DFT results

NiPdSi$_{2}$ in P2$_{1}$, (001) facet, 9.3 Å film by PBEsol -> work function φ 4.58 eV
CoLiAs in P4/nmm, (100) facet, 7.5 Å film by r²SCAN+rVV10 -> work function φ 4.24 eV
niobium carbide in F$\bar{4}$3m, (110) facet, 10.3 Å film by revPBE -> work function φ 3.73 eV; vs observed: NbC (Fm-3m): work function 4.02 eV (298 K)
iron, (110)-cut slab, about 11 Å thick, with Rh for the outermost Fe by PBEsol (remark: doubtful) -> work function φ 4.63 eV
indium antimonide, (100)-cut slab, about 8 Å thick, with Bi for the outermost Sb by PBEsol -> work function φ 4.38 eV
Pd3PtTe4, (10-10) film, about 7 Å thick by PBEsol -> work function φ 4.69 eV
CuZrSiAs in P4/nmm, (100) facet, 5.5 Å film by RPBE -> work function φ 4.45 eV
ZrAlC2 in P4/mmm, (110) surface, 9.1 Å film by PBEsol -> work function φ 4.21 eV
Sn$_{2}$CuAu in P$\bar{6}$m2, (11$\bar{2}$0) facet, 4.3 Å film by PBE -> work function φ 4.27 eV
white tin (tin), (100) facet, 8.9 Å film by PBE -> work function φ 4.13 eV; vs observed: work function 4.4 eV ((100) face)
HfWCN in P3m1, (11-20) surface, 4.5 Å film by PBEsol -> work function φ 4.05 eV
orthorhombic palladium monogermanide, (010) facet, 7.1 Å film by PBE -> work function φ 4.41 eV
InGaBi2 in P42/nmc, (001) surface, 9.9 Å film by PBE -> work function φ 4.42 eV
FeCo, (110)-cut slab, about 10 Å thick, with Mo for the outermost Fe by PBEsol -> work function φ 4.58 eV
α-MoB2 in P6/mmm, (11-20) surface, 13.6 Å film by r²SCAN -> work function φ 5.26 eV
Al$_{2}$Ba$_{3}$Si$_{2}$, (010)-cut slab, about 10 Å thick, with Sr for the outermost Ba by r²SCAN -> work function φ 2.88 eV
PtSeTe in P3m1, two-dimensional structure, 2 layers by rev-vdW-DF2 (remark: doubtful) -> work function φ 5.14 eV
ordered W$_{0.6}$Mo$_{0.4}$ in Fmmm, (010) facet, 4.4 Å film by PBEsol -> work function φ 4.65 eV
Zr$_{2}$HfN$_{3}$ in Immm, (001) facet, 14.4 Å film by PBEsol -> work function φ 2.95 eV
SnAuLi, (10$\bar{1}$0)-cut slab, about 8 Å thick by PBE -> work function φ 4.53 eV
Sn$_{2}$In$_{2}$Au in C2/m, (001) facet, 12.7 Å film by PBE -> work function φ 4.02 eV
barium monosilicide in Cmcm, (100) facet, 9.9 Å film by PBE -> work function φ 2.56 eV
beta-iron monoboride in Pnma, (001) facet, 4.0 Å film by PBE -> work function φ 4.74 eV; vs observed: FeB (Pnma): work function 3.6 eV
GaAlPSb in R3m, (11-20) surface, 6.1 Å film by PBE (remark: doubtful) -> work function φ 4.62 eV
NiPdGe$_{2}$ in Pmn2$_{1}$, (010) facet, 11.2 Å film by optB88-vdW -> work function φ 4.59 eV
cementite (iron carbide) in Pnma, (100) facet, 7.5 Å film by PBE -> work function φ 4.13 eV
magnesium silicon phosphide in R$\bar{3}$m, (10$\bar{1}$0) facet, 7.1 Å film by PBE -> work function φ 4.69 eV
IrPtSi2, (100) film, about 7 Å thick (on the ordered crystal's own axes), with Ni for the outermost Ir by HSE06 (remark: doubtful: this k-mesh is coarse for a metal) -> work function φ 4.75 eV
tantalum ditelluride, two-dimensional structure by r²SCAN -> work function φ 4.48 eV
HfN in P63mc, (11-20) surface, 8.6 Å film by rev-vdW-DF2 -> work function φ 3.73 eV; vs observed: HfN (Fm-3m): work function 3.7 eV
mäkinenite (nickel selenide), (11$\bar{2}$0) facet, 9.8 Å film by PBE -> work function φ 4.95 eV
C54 titanium disilicide in Fddd, (001) facet, 12.7 Å film by revPBE -> work function φ 3.55 eV; vs observed: TiSi2 (Fddd): work function 3.95 eV